Crystal	Symmetry	System	Functional	Remark	Isotropic ²⁹Si hyperfine coupling a [MHz]	Axial ²⁹Si hyperfine coupling b (A∥ = a + 2b) [MHz]
Si2N2O	Cmc21	B on Si's site next to N on O's site, charge 0, spin 1, about C1 symmetry, nucleus: Si with 4 N at 1.70 to 1.80 Å, 1.8 Å from the atom with the most spin	PBEsol on HSE06 geometries	the isotropic part lacks core polarization	18.2	-0.46
Si	-	interstitial titanium (Ti$_{i}$), charge 0, spin 1, about C3v symmetry, nucleus: Si with 4 Si at 2.36 Å, 5.96 Å from the atom with the most spin, mean of 3 alike	DD-PBE0 on HSE06 geometries	the ground state is unsure; the isotropic part lacks core polarization	3.30	-0.10
4H-SiC	P6$_{3}$mc	fluorine–scandium complex (F$_{i}$–Sc$_{Si}$), 4H polytype, charge +1, spin 1/2, on the quasi-cubic site of Si, about Cs symmetry, nucleus: Si with 4 C at 1.86 to 1.89 Å, 4.47 Å from the atom with the most spin, mean of 2 alike	r2SCAN on HSE06 geometries	rough, as it's sensitive to the k-mesh; the isotropic part lacks core polarization	-3.54	-2.51
β-Si3N4	P63/m	Ag on Si's site, charge 0, spin 3/2, about Cs symmetry, nucleus: Si with 4 N at 1.67 to 1.75 Å, 3.61 Å from the atom with the most spin, mean of 2 alike	r2SCAN on HSE06 geometries	the isotropic part lacks core polarization	3.71	0.23
zincblende SiGe	-	oxygen–phosphorus complex (O$_{i}$–P$_{Ge}$), an ordered alloy, charge 0, spin 1/2, about Cs symmetry, nucleus: Si with 4 Ge at 2.40 to 2.41 Å, 5.98 Å from the atom with the most spin, mean of 2 alike	DD-PBE0 on HSE06 geometries	this charge is never the stable one; probably depends on the cell's size; sensitive to the k-mesh; the isotropic part lacks core polarization	-26.5	-1.04
low quartz (SiO$_{2}$)	-	zirconium–gallium complex (ZrSi–GaSi), charge 0, spin 1/2, about C1 symmetry, nucleus: Si with 4 O at 1.61 to 1.63 Å, 3.21 Å from the atom with the most spin	HSE06 hybrid DFT	HSE06, which gave the structure, may spread the hole too far; the isotropic part lacks core polarization	0.45	-0.41
hafnon (HfSiO$_{4}$)	-	titanium–boron complex (TiHf–BSi), charge 0, spin 1/2, about Cs symmetry, nucleus: Si with 4 O at 1.61 to 1.63 Å, 3.87 Å from the atom with the most spin	r2SCAN on HSE06 geometries	a lower, rearranged state exists; the isotropic part lacks core polarization	1.59	-0.23